Simulation summary

With PBEsol+U, we obtain for rutile VO2 (P42/mnm) a density of states N(E) averaged over approximately EF ± 0.4 eV of 0.521 states/eV per atom, a degree of spin polarisation around EF of 100 % and a largest atomic spin magnetic moment of 1.157 Bohr magnetons.

Calculations on a neutral Mg interstitial in Mg2Cd3Zn3O8 (Pm) (32-atom cell, from the pure elements) with DFT (LDA) (remark: doubtful: it includes the strain energy of another functional's geometry) yield a formation energy of -0.8 eV.

With DFT-PBEsol, we obtain for Pb4 Se3 Sn4 Te5 (No. 8) a formation enthalpy of -0.4 eV atom⁻¹.

With B3PW91, we obtain for NaBa3SrTa3O12 (R-3m) (remark: doubtful: it includes the strain energy of another functional's geometry) an excess enthalpy over a mechanical mixture of Im-3m NaBa4Ta3O12 and Im-3m NaSr4Ta3O12 of 1.548 meV per atom.

With r2SCAN+rVV10, we obtain for Nb substituting for Si (site 1 of 2) in 4H-SiC (P63mc) (1 in 16) a substitution energy of 3.4 eV.

With r2SCAN+D3(BJ)-ATM, we obtain for the (1 1 0) face of O1 Sr2 Te1 (No. 63) (16.2 Å film) a surface energy γ of 0.8 J/m^2.

With DFT-PBEsol, we obtain for the (11-20) face of sodium mercury fluoride NaHgF3 (No. 161) (5.9 Å film) an IP of 7.1 eV.

With DFT-PBEsol, we obtain for carbon at the nitrogen position (site 3 of 6) in yttrium scandium indium nitride YSc2In3N6 (No. 25) (1 in 12) (remark: doubtful) a total magnetization of the cell of 0.374 Bohr magnetons and a largest atomic spin magnetic moment of 0.129 Bohr magnetons.

Calculations on silicon at the nitrogen position in As3 Ga4 N1 (No. 6) (1 in 4) with DFT-r2SCAN yield a cell length a of 6.349 Å, a b of 3.802 Å, a lattice parameter c of 6.674 Å, an average nearest-neighbor distance at the 4-coordinate dopant site of 2.392 Å and a relative change in volume per atom of 3.338 %.

Calculations on thallium at the aluminum position in intermetallic YGaAl2 (No. 123) (1 in 16) with DFT-HSE06 yield a substitution energy of 0.6 eV.

Calculations on the (1 0 0) face of sodium copper zirconium telluride NaCuZrTe3 (No. 62) (7.4 Å film) with DFT-r2SCAN yield an electron affinity χ of 3.5 eV.

With PBEsol+D3(BJ), we obtain for cadmium at the sodium position in Al1 Be1 Cl1 Na4 O12 Si4 (No. 82) (1 in 8) a total magnetization of the cell of 1 Bohr magnetons and a largest atomic spin magnetic moment of 0.243 Bohr magnetons.

Calculations on a sheet of vanadium tin selenide VSnSe4 (No. 12) (2 layers) with EV93 yield a net magnetization of 0.2 μB/atom.

With HISS, we obtain for intermetallic Sc3Pt2In (No. 123) a density of states N(E) averaged over approximately EF ± 0.2 eV of 0.376 states/eV per atom.

Calculations on Ba2SnTe3 (P-3m1) with MACE-MPA-0 (machine-learned potential) yield a C44 of 26.48 GPa, a Poisson's ratio (Voigt–Reuss–Hill average) of 0.253, a polycrystalline longitudinal sound velocity of 3.236 km s⁻¹, a transverse wave speed cT in a polycrystalline solid of 1.861 km s⁻¹ and an elastic Debye temperature θD of 179.2 K.

With HISS, we obtain for the (0 1 0) face of intermetallic La3RuSn (No. 11) (7.2 Å film) a computed band gap Eg of 0.0 eV.